DFT (LDA) run on RuPN in Pmn21 (remark: doubtful: it includes the strain energy of another functional's geometry) finished: E_mix (ref. RuN2 and RuP2, both Pnnm) = -16.40 meV atom⁻¹